First-principles data

| Compound | Case | Method | Remark | Result |
|---|---|---|---|---|
| orthorhombic HfO2(100) on amorphous SiO2 | O atom (bonded to 2 Si at 1.62 Å with an angle of 121°; 6.2 Å into the amorphous SiO2 from the interface) in a stack | PBEsol ΔSCF on HSE06 geometries | atoms' shifts narrowly missed their lab check; one small model of the interface; includes this model's interface dipole | O 1s core-level shift relative to the mean binding energy inside orthorhombic HfO$_2$ 1.67 eV; initial-state part of the O 1s shift (relative to the mean line inside the orthorhombic HfO2) -0.04 eV; final-state (screening) part of the O 1s shift (relative to the mean line inside the orthorhombic HfO2) 1.71 eV |
| the reaction CC(C)O* → CCO* + C* on Mo(321) | - | optB88-vdW//rev-vdW-DF2 | not checked against measurements | ΔE$_{rxn}$ (species adsorbed separately) -0.31 eV |
| pristine (101) facet of anatase TiO$_2$ | etch step (*Cl)2(*O)(*OH)TiCl2 → the surface without it + TiCl4(g) (TiCl4 leaving; once the site has reacted with 4 HCl), simulation cell with a 1.16 nm² cross-section parallel to the surface | ωB97M-V//r2SCAN+rVV10 | not checked against measurements; the saddle covers only part of the step; the saddle may be that of another motion | activation energy E$_a$ 1.23 eV; barrier for the reverse step, starting from the adsorbed products 0.08 eV; overall energy barrier, desorption included (largest energy rise from any state to any later state) 1.86 eV |
| the reaction Ta(HN(CH3)2)(N(CH3)2)(NH)* → Ta(N(CH3)2)(NH)* + HN(CH3)2* on N-terminated ε-TaN(10-11) | - | optB88-vdW//rev-vdW-DF2 | this method puts whole depositions too far uphill | ΔE$_{rxn}$ (species adsorbed separately) -0.28 eV |